Compound	Space group	Method	Volume per atom [A^3/atom]
SrZrTe₃	Pnma	r2SCAN+rVV10	31.9
Hf₃ZnO	Cmcm	r²SCAN	16.2